compound  symmetry  system  theory  calculated gap between filled and empty levels [eV]  net spin moment of the cell [μB]  largest spin moment on one atom [μB]
SrV₄O₁₀  #2  Na_V center (site 2 of 4), 1 in 8  B3PW91  2.149  2  0.866